Calculated properties

fluorinated TiO2 anatase (101) carrying 5.2 atop and 5.2 bridging F per square nanometre, after each of 1.7 O per square nanometre was replaced by 2 F, 1.16 nm² cell / RPBE//r2SCAN+rVV10 (remark: a rebuilt layer, which a real surface needn't reach) / ΔE_vac vs. the unmodified surface (referenced to the potential deep in the slab) 0.09 eV
dimerized Ge(100)-(2×1) surface with one H per dimer atom, after 12.5 O/nm² are adsorbed, 1.28 nm² cell / rev-vdW-DF2//r2SCAN+rVV10 (remark: a rebuilt layer, which a real surface needn't reach; r2SCAN+rVV10 missed its lab check on level shifts) / ΔE_vac vs. the unmodified surface (referenced to the potential deep in the slab) 1.62 eV